First-principles data

crystal  space group  method  volume [Å³ per atom]
WFeP  Pnma  GGA-PBE  12.2
Zn2NCl  I-42d  r²SCAN  16.4
NaMgVO4  Cmcm  r²SCAN  11.9
Na5CaSnSb  Pmm2  r²SCAN+rVV10  26.9
SrCaSnO4  P21  r²SCAN  14.3
CaMgIn2  Fm-3m  GGA-PBEsol  24.5
AgBi3O4Cl2  Amm2  r²SCAN  18.4
RbWB3O8  P1  r²SCAN  15.1
PbPt2Se3  P41212  r²SCAN  27.0
NbO2(ClO2)  P21  r²SCAN+D4  14.5
AlHSe  P3m1  r²SCAN+rVV10  21.2
Sn2O3F2  C2/m  r²SCAN  13.5